DFT results

At the r2SCAN+rVV10 level, Pd2Si2TiZr in R3m (+2.4% isotropic strain within the (11-20) plane) shows an average volume per atom of 18.1 Å³ per atom. At the SevenNet-0 (machine-learned potential) level, Sc4ZrO in C2/c shows an average volume per atom of 19.1 Å³ per atom. At the DFT-PBEsol level, RbLiAgF6 in P-31c shows an average volume per atom of 16.4 Å³ per atom. At the HISS level, FeMn4Ni4Pt in P4mm shows an average volume per atom of 13.4 Å³ per atom. At the Stillinger-Weber (force field) level, Hg3Te7Zn4 in R3m (R3m-type order, 29% pairs of dissimilar atoms) shows an average volume per atom of 30.5 Å³ per atom. According to DFT-r2SCAN, Ag5Cu3 in Amm2 (-0.8% axial strain in the [010] direction) has an average volume per atom of 15.1 Å³ per atom. At the PET-OMat-S (machine-learned potential) level, Re3Ir in Pm-3m shows an average volume per atom of 14.9 Å³ per atom. At the DFT-HSE06 level, Cd2ZnC10N4O8H14Cl4 in P-1 shows an average volume per atom of 12.9 Å³ per atom. At the MACE-MPA-0+D3(BJ) (machine-learned potential) level, Ag2CdSe3SnTe in Cm shows an average volume per atom of 29.0 Å³ per atom. At the DFT-r2SCAN level, ordered Ta0.25Nb0.75P2 in P1 (+2.4% isotropic strain within the (001) plane) shows an average volume per atom of 16.5 Å³ per atom. According to DFT-HSE06, Cu3Pt2 in R-3m has an average volume per atom of 13.5 Å³ per atom. At the DFT-PBEsol level, Au2CuSn in P4/mmm shows an average volume per atom of 17.0 Å³ per atom. According to DFT-PBEsol, Al3Ni3RuTi in Amm2 (-0.8% axial strain in the [100] direction) has an average volume per atom of 12.4 Å³ per atom. According to DFT-r2SCAN, Zr2Ir2Al3Ga in Cm (+2% biaxial strain in the (010) plane) has an average volume per atom of 17.2 Å³ per atom. According to DFT-HSE06, Ba4CuMg3 in P4/mmm has an average volume per atom of 39.5 Å³ per atom. According to DFT-r2SCAN, Cu7W in Fm-3m has an average volume per atom of 12.3 Å³ per atom.